bare Si(111), with adatoms and rest atoms (2×2), surface Si atom (bonded to 4 Si; 2.0 Å below the adsorbate-free surface's top heavy atom; one of 2 alike) beside reacted BCl3 (split into BCl2 (on Si) and Cl (on Si)), coverage 0.65 per nm² by r2SCAN+rVV10 (remark: the real surface's full reconstruction is left out; other products may be lower) => shortest Si–Si bond length 2.32 Å, length of the longest silicon–silicon bond 2.40 Å